r2SCAN meta-GGA gives Ba3CeAl2O8 in P-3m1 a cerium electric field gradient (V_zz) of -11.6 ×10²¹ V/m², an EFG asymmetry parameter η at the Ce site of 0.00, an aluminum electric field gradient (V_zz) of -2.90 ×10²¹ V/m², an EFG asymmetry parameter η at the Al site of 0.00, a magnitude of the Al quadrupole coupling constant of 10.3 MHz and a max. NQR freq. (Al) of 3.08 MHz.
r²SCAN+rVV10 gives Ca3Sb2Te2S4 in R-3m an antimony electric field gradient (V_zz) of 0.54 ×10²¹ V/m², an EFG asymmetry parameter η at the Sb site of 0.00, a magnitude of the Sb quadrupole coupling constant of 7.06 MHz, a max. NQR freq. (Sb) of 2.12 MHz, a tellurium electric field gradient (V_zz) of 0.76 ×10²¹ V/m² and an EFG asymmetry parameter η at the Te site of 0.00.
r2SCAN meta-GGA predicts that LaPd4P2 in P42/mnm has a lanthanum electric field gradient (V_zz) of -5.49 ×10²¹ V/m², an EFG asymmetry parameter η at the La site of 0.87, a magnitude of the La quadrupole coupling constant of 27.3 MHz, a max. NQR freq. (La) of 5.39 MHz, a phosphorus electric field gradient (V_zz) of -5.29 ×10²¹ V/m² and an EFG asymmetry parameter η at the P site of 0.54.
r2SCAN meta-GGA predicts that AcCdPO in P4/nmm has an actinium electric field gradient (V_zz) of 25.0 ×10²¹ V/m², an EFG asymmetry parameter η at the Ac site of 0.00, a cadmium electric field gradient (V_zz) of -1.55 ×10²¹ V/m², an EFG asymmetry parameter η at the Cd site of 0.00, a phosphorus electric field gradient (V_zz) of 0.74 ×10²¹ V/m² and an EFG asymmetry parameter η at the P site of 0.00.
r2SCAN meta-GGA gives CsOsWO6 in Imma a cesium electric field gradient (V_zz) of 0.58 ×10²¹ V/m², an EFG asymmetry parameter η at the Cs site of 0.47, a magnitude of the Cs quadrupole coupling constant of 0.048 MHz, a max. NQR freq. (Cs) of 0.010 MHz, a tungsten electric field gradient (V_zz) of 12.9 ×10²¹ V/m² and an EFG asymmetry parameter η at the W site of 0.76.
r2SCAN meta-GGA gives CaPd5P2 in Immm a calcium electric field gradient (V_zz) of 0.85 ×10²¹ V/m², an EFG asymmetry parameter η at the Ca site of 0.84, a magnitude of the Ca quadrupole coupling constant of 0.836 MHz, a max. NQR freq. (Ca) of 0.166 MHz, a phosphorus electric field gradient (V_zz) of 4.08 ×10²¹ V/m² and an EFG asymmetry parameter η at the P site of 0.62.
r²SCAN+U gives CrMoO4F in P4/nmm a fluorine electric field gradient (V_zz) of 14.5 ×10²¹ V/m² and an EFG asymmetry parameter η at the F site of 0.00.
r2SCAN meta-GGA predicts that CaCu4P2 in P42/mnm has a calcium electric field gradient (V_zz) of -1.47 ×10²¹ V/m², an EFG asymmetry parameter η at the Ca site of 0.06, a magnitude of the Ca quadrupole coupling constant of 1.45 MHz, a max. NQR freq. (Ca) of 0.310 MHz, a copper electric field gradient (V_zz) of 1.59 ×10²¹ V/m² and an EFG asymmetry parameter η at the Cu site of 0.37.
r2SCAN meta-GGA predicts that Mg2Ni2Sn in C2/c has a magnesium electric field gradient (V_zz) of 0.96 ×10²¹ V/m², an EFG asymmetry parameter η at the Mg site of 0.98, a magnitude of the Mg quadrupole coupling constant of 4.64 MHz, a max. NQR freq. (Mg) of 1.23 MHz, a nickel electric field gradient (V_zz) of -1.55 ×10²¹ V/m² and an EFG asymmetry parameter η at the Ni site of 0.95.
r²SCAN+rVV10 predicts that EuSnP in P4/nmm has a europium electric field gradient (V_zz) of 13.9 ×10²¹ V/m², an EFG asymmetry parameter η at the Eu site of 0.00, a magnitude of the Eu quadrupole coupling constant of 304 MHz, a max. NQR freq. (Eu) of 91.2 MHz, a tin electric field gradient (V_zz) of -11.6 ×10²¹ V/m² and an EFG asymmetry parameter η at the Sn site of 0.00.
r²SCAN+U gives Sr2InMoO6 in P21/c a strontium electric field gradient (V_zz) of -4.95 ×10²¹ V/m², an EFG asymmetry parameter η at the Sr site of 0.33, a magnitude of the Sr quadrupole coupling constant of 36.5 MHz, a max. NQR freq. (Sr) of 6.03 MHz, an indium electric field gradient (V_zz) of 7.37 ×10²¹ V/m² and an EFG asymmetry parameter η at the In site of 0.23.
r2SCAN meta-GGA predicts that Ba2Ir2In3Sn in Cm has a tin electric field gradient (V_zz) of 11.8 ×10²¹ V/m² and an EFG asymmetry parameter η at the Sn site of 0.38.